Calculations on Hf4NiPd7Sn4 (P-43m) with LDA yield an electronic DOS in a window of about ±0.4 eV centered on the Fermi energy of 0.435 states/eV per atom.
With r²SCAN+rVV10, we obtain for ZrNbC (P-3m1) an electronic DOS in a window of about ±0.4 eV centered on the Fermi energy of 0.647 states/eV per atom.
With HSE06, we obtain for Nb3Ru5Ir4 (Pmmm) (on the lattice of Nb3Ru5Co4) an electronic DOS in a window of about ±0.4 eV centered on the Fermi energy of 0.588 states/eV per atom.
With WC, we obtain for BaCuCrAs2 (I-4m2) (120-degree spiral spin configuration) an electronic DOS in a window of about ±0.4 eV centered on the Fermi energy of 0.705 states/eV per atom, a max. atomic spin moment m$_s$ of 2.780 Bohr magnetons and a relative energy (ferromagnetic start = 0) of 275.0 meV per Cr atom.
Calculations on ordered Ta$_{2.5}$Nb$_{0.5}$S$_4$ (Pm) with mBEEF yield an electronic DOS in a window of about ±0.4 eV centered on the Fermi energy of 0.384 states/eV per atom.
With HISS, we obtain for La$_4$PS$_7$ (P$\bar{4}$m2) an electronic DOS in a window of about ±0.4 eV centered on the Fermi energy of 0.135 states/eV per atom.
With r²SCAN+D3(BJ), we obtain for Ba$_2$SrZn$_3$In$_9$ (Fmm2) an electronic DOS in a window of about ±0.4 eV centered on the Fermi energy of 0.316 states/eV per atom.
With rVV10, we obtain for Hf$_2$SnV$_2$Se$_{10}$ (P$\bar{3}$m1) an electronic DOS in a window of about ±0.4 eV centered on the Fermi energy of 0.447 states/eV per atom, a spin polarisation of the electronic states near the Fermi level of 68.76 % and a max. atomic spin moment m$_s$ of 1.340 Bohr magnetons.
Calculations on Co$_5$Al$_6$ (Immm) with optB88-vdW yield an electronic DOS in a window of about ±0.4 eV centered on the Fermi energy of 0.456 states/eV per atom.
With r2SCAN, we obtain for HfFe$_6$Ge$_4$Si$_2$ (P6/mmm) (remark: doubtful: this method may have relaxed the cell to another structure than the given one) an electronic DOS in a window of about ±0.4 eV centered on the Fermi energy of 0.460 states/eV per atom and a max. atomic spin moment m$_s$ of 2.335 Bohr magnetons.
Calculations on HfZr$_2$VN$_4$ (Cm) (+0.75% uniaxial strain parallel to [100]) with PBEsol yield an electronic DOS in a window of about ±0.4 eV centered on the Fermi energy of 0.410 states/eV per atom, a max. atomic spin moment m$_s$ of 0.941 Bohr magnetons, an E$_{strain}$ of 0.667 meV per atom and a uniaxial tensile stress (negative in compression) of 2.762 GPa.
Calculations on SbMnSe$_5$ (P2$_1$/m) with r²SCAN+rVV10 yield an electronic DOS in a window of about ±0.4 eV centered on the Fermi energy of 0.361 states/eV per atom, a spin polarisation of the electronic states near the Fermi level of 20.59 % and a max. atomic spin moment m$_s$ of 3.589 Bohr magnetons.
Calculations on Pt$_2$Al (Pnma) ((010) plane strained biaxially by +1.2%) with r2SCAN yield an electronic DOS in a window of about ±0.4 eV centered on the Fermi energy of 0.349 states/eV per atom, an E$_{strain}$ of 3.598 meV per atom and a mean in-plane stress (negative in compression) of 3.107 GPa.
Calculations on Mo$_3$VS$_2$Se$_6$ (Pm) with mBEEF yield an electronic DOS in a window of about ±0.4 eV centered on the Fermi energy of 0.278 states/eV per atom.
Calculations on MnRh$_2$Cd$_4$ (P4/mmm) with HSE06 yield an electronic DOS in a window of about ±0.4 eV centered on the Fermi energy of 0.362 states/eV per atom and a max. atomic spin moment m$_s$ of 4.554 Bohr magnetons.
Calculations on Ti$_5$Al$_6$ (Cmmm) with PBEsol yield an electronic DOS in a window of about ±0.4 eV centered on the Fermi energy of 0.741 states/eV per atom.